Calculated properties

crystal	symmetry	system	theory	remark	E_f [eV]
PuNTe	P4/nmm, No. 129	neutral Pu-site vacancy, 24-atom simulation cell, with respect to the elemental phases	r2SCAN+D3(BJ)	-	8.59
ZrTi2V3C6	P-1	neutral Ti vacancy, 24-atom cell, from the pure elements	r²SCAN	-	6.89
hexagonal rubidium hexafluorogermanate	P63mc, No. 186	neutral Ge-site vacancy, 36-atom simulation cell, with respect to the elemental phases	r2SCAN+D3(BJ)-ATM	doubtful: it includes the strain energy of another functional's geometry	15.49
BaPt2InSn	P-1, No. 2	neutral C interstitial, 30-atom simulation cell, with respect to the elemental phases	HSE	doubtful: it includes the strain energy of another functional's geometry	2.36
Hf6N2O	P-31m, No. 162	neutral N-site vacancy, 27-atom simulation cell, with respect to the elemental phases	GGA-PBEsol	-	3.57
Ga3Al2N2P3	I-4m2, No. 119	neutral Ga-on-Al antisite, 50-atom simulation cell, with respect to the elemental phases	r2SCAN+D4	-	1.02
Sc3ZnO	Pm-3m, No. 221	neutral Sc-on-Zn antisite, 40-atom simulation cell, with respect to the elemental phases	optPBE-vdW	-	2.23
ScAg8Zn4	C2/m, No. 12	neutral Zn-on-Ag antisite (14-fold site), 26-atom simulation cell, with respect to the elemental phases	BLYP	doubtful: it includes the strain energy of another functional's geometry	-0.11
calcite-type FeBO3	R-3c	neutral Fe vacancy, 40-atom cell, from the pure elements	LAK	doubtful: it includes the strain energy of another functional's geometry	8.11
Ba2BiTaO6	R-3, No. 148	neutral Bi-site vacancy, 40-atom simulation cell, with respect to the elemental phases	MACE-MPA-0 (machine-learned potential)	-	3.80
CsRb2MgBr5	Immm, No. 71	neutral Br-site vacancy (next to 2 Mg), 36-atom simulation cell, with respect to the elemental phases	PET-OMat-S (machine-learned potential)	-	2.99
HfTa3C4	I4/mmm, No. 139	neutral Hf-site vacancy, 32-atom simulation cell, with respect to the elemental phases	HSE	doubtful: it includes the strain energy of another functional's geometry	5.70
WMoRu5Co	Amm2	neutral Ru vacancy (site 1 of 3), 32-atom cell, from the pure elements	GGA-PBEsol	-	3.02
Cd2Hg5Te7	I-4m2, No. 119	neutral Hg-site vacancy (site 3 of 3), 28-atom simulation cell, with respect to the elemental phases	HSE	doubtful: it includes the strain energy of another functional's geometry	2.48
Pd6Au5Al	Immm, No. 71	neutral Au-site vacancy (site 2 of 3), 24-atom simulation cell, with respect to the elemental phases	r²SCAN	-	1.51
Y2Ru3Cu	R-3m, No. 166	neutral Y-on-Cu antisite, 24-atom simulation cell, with respect to the elemental phases	r2SCAN-L	doubtful: it includes the strain energy of another functional's geometry	2.09
TaW6Mo	Cmmm, No. 65	neutral W-site vacancy (site 2 of 3), 32-atom simulation cell, with respect to the elemental phases	DFT-LDA	doubtful: it includes the strain energy of another functional's geometry	3.90
Ge4Si11C	Pm, No. 6	neutral Si-site vacancy (site 8 of 11), 32-atom simulation cell, with respect to the elemental phases	r²SCAN	-	3.00
Cd3Hg2Se5	Cm, No. 8	neutral Se interstitial, 30-atom simulation cell, with respect to the elemental phases	optB88-vdW	doubtful: it includes the strain energy of another functional's geometry	1.56
ZrTa4C5	I4/mmm	neutral Ta vacancy (site 1 of 2), 50-atom cell, from the pure elements	HSE	doubtful: it includes the strain energy of another functional's geometry	4.82
Ti3Ta2Nb2Ru7	Pm	neutral Ta vacancy (site 1 of 2), 28-atom cell, from the pure elements	vdW-DF	doubtful: it includes the strain energy of another functional's geometry	1.29
AuAg14Bi	Amm2, No. 38	neutral Ag-site vacancy (site 3 of 7), 32-atom simulation cell, with respect to the elemental phases	DFT-LDA	doubtful: it includes the strain energy of another functional's geometry	1.28
Sn2Ge6Se7Te	Pm, No. 6	neutral Ge-on-Sn antisite (site 1 of 2), 32-atom simulation cell, with respect to the elemental phases	MS0	doubtful: it includes the strain energy of another functional's geometry	0.39
Y6GaAs2Se3	C2/m, No. 12	neutral Ga interstitial, 36-atom simulation cell, with respect to the elemental phases	r²SCAN	-	1.92
ZrPt6Ag	P4/mmm, No. 123	neutral Pt-site vacancy (next to 4 Ag and 8 Pt), 32-atom simulation cell, with respect to the elemental phases	DFT-LDA	doubtful: it includes the strain energy of another functional's geometry	1.91
PbTe2	Pa-3, No. 205	neutral Pb-site vacancy, 24-site supercell, μ_Pb at the Pb-rich limit	GGA-PBEsol	-	1.57
Y8As3Te4S	R-3m, No. 166	neutral Y-site vacancy (next to 2 As, 1 S and 3 Te), 32-atom simulation cell, with respect to the elemental phases	GGA-PBEsol	-	2.42
CdZn3S3Te	R3m, No. 160	neutral Te-on-Zn antisite, 32-atom simulation cell, with respect to the elemental phases	DFT-LDA	doubtful: it includes the strain energy of another functional's geometry	2.87
ScRh3B	Pm-3m	neutral B vacancy, 35-atom cell, from the pure elements	r²SCAN	-	1.01
In4Ga3Sb7	I-4m2, No. 119	neutral In-site vacancy (site 2 of 2), 28-atom simulation cell, with respect to the elemental phases	HSE	doubtful: it includes the strain energy of another functional's geometry	3.09
NaSr2RuO6	P21/c, No. 14	neutral Ru-on-Na antisite, 40-atom simulation cell, with respect to the elemental phases	PET-OMat-S (machine-learned potential)	-	-0.18
BaAg2Sn3	P6/mmm, No. 191	neutral Ba-site vacancy, 36-atom simulation cell, with respect to the elemental phases	WC	doubtful: it includes the strain energy of another functional's geometry	3.26